Simulation summary

Within GFN1-xTB (tight binding), ordered Ge$_{0.125}$Si$_{0.875}$C [No. 156] (-1% [0001] uniaxial strain) is found to have a harmonic mean of the directional hole effective masses of 0.890 m_e, a ΔE vs. the undeformed cell of 1.497 meV atom⁻¹ and a uniaxial stress (+ tensile, − compressive) of -4.215 GPa. Al2GaN3 [I4/mmm] was studied in PET-OMat-S (machine-learned potential), where its polycrystalline shear modulus in the Voigt-Reuss-Hill approximation equals 170.6 GPa, its VRH Young's modulus equals 417.3 GPa, its elastic stiffness c11 equals 533.4 GPa, its elastic stiffness c12 equals 40.02 GPa, its elastic stiffness c13 equals 183.3 GPa and its elastic stiffness c33 equals 377.7 GPa. L10 NiPt [No. 123] (at p = 4 GPa) was studied in AM05, where its lowest ω$_{opt}$(Γ) (< 0 if imaginary) equals 190.2 cm^-1. HfO$_{7}$Sr$_{3}$Ti [No. 107] (biaxially strained by +2.4% in the (001) plane) was studied in PBEsol, where its computed E$_{gap}$ equals 1.8 eV.